DFT results

Hf6Al3CN2 (C2/m) by rev-vdW-DF2 (remark: doubtful: it includes the strain energy of another functional's geometry) → energy of mixing from Hf2AlN and Hf2AlC in the R-3m structure -20.36 meV/atom